First-principles data

Calculations on a surface Ta atom (bonded to 10 Ta, and to 3 C of the adsorbate; 0.1 Å below the adsorbate-free surface's top heavy atom) beside reacted hexafluorobutadiene (split into 4 × F (on Ta) and C4F2 (on Ta)) on clean Ta(110) surface (surface coverage 0.81 nm⁻²) with r²SCAN+rVV10 (remark: other products may be lower) yield a minimum Ta–Ta bond length of 2.76 Å, a max. Ta-Ta bond distance of 3.43 Å, a smallest r(Ta–C) to the adsorbed species of 2.21 Å and a longest Ta–C(ads) bond length of 2.34 Å.